## CdZn6O7 (Imm2), Cu substituting for Zn (site 3 of 3), 1 in 12
DFT-r2SCAN results
net spin moment of the cell: 1 μB
largest spin moment on one atom: 0.659 μB

## iron trigallide (FeGa3) (P4_2/mnm), copper at the gallium position (CuGa) (3-fold site), substituted fraction x = 1/24
DFT-PBEsol results
remark: doubtful: the moment doesn't fit the electron count, so bands are partly filled on this k-mesh
net spin moment of the cell: 1.808 μB
largest spin moment on one atom: 0.913 μB

## BeS2Se2Zn3 (Cmm2), neutral zinc vacancy (VZn) (site 2 of 2), 32 atoms per supercell
PBEsol+D3(BJ) results
remark: doubtful: the moment doesn't fit the electron count, so bands are partly filled on this k-mesh
net spin moment of the cell: 0.845 μB
largest spin moment on one atom: 0.089 μB

## B2F8Mg (C2/m), neutral fluorine vacancy (VF) (site 1 of 3), 33 atoms per supercell
optB88-vdW results
net spin moment of the cell: 1 μB
largest spin moment on one atom: 0.591 μB

## CaGe2O5 (P-1), W substituting for Ca, 1 in 4
DFT (LDA) results
remark: doubtful: the moment doesn't fit the electron count, so bands are partly filled on this k-mesh
net spin moment of the cell: 2.85 μB
largest spin moment on one atom: 1.943 μB

## AsCoO4 (Imma), tin at the arsenic position (SnAs), substituted fraction x = 1/4
OFR2 results
net spin moment of the cell: 1 μB
largest spin moment on one atom: 0.180 μB

## Mn2Cl2BrI (Cm), neutral Br-on-I antisite, 24-atom cell
vdW-DF-cx results
net spin moment of the cell: 0.000 μB
largest spin moment on one atom: 4.493 μB

## As4Ca3P2Sr3 (P-62m), neutral phosphorus vacancy (VP), 36 atoms per supercell
BLYP results
remark: doubtful
net spin moment of the cell: 0.250 μB
largest spin moment on one atom: 0.039 μB

## LiO (P42/mnm), neutral H interstitial, 32-atom cell
AM05 results
remark: doubtful
net spin moment of the cell: 0.000 μB
largest spin moment on one atom: 0.000 μB

## CdGeO4Zn (Cm), nitrogen at the oxygen position (NO) (site 4 of 8), 4.17% N substitution
DFT-PBEsol results
net spin moment of the cell: 1 μB
largest spin moment on one atom: 0.424 μB

## C2CdCoO6 (R-3), neutral cadmium on the cobalt site (CdCo), 40 atoms per supercell
DFT-PBEsol results
net spin moment of the cell: 9 μB
largest spin moment on one atom: 2.549 μB

## CCl6SeSr6 (P4/mmm), neutral chlorine vacancy (VCl) (site 1 of 3), 28 atoms per supercell
DFT-r2SCAN results
remark: doubtful: the moment doesn't fit the electron count, so bands are partly filled on this k-mesh
net spin moment of the cell: 1.22 μB
largest spin moment on one atom: 0.063 μB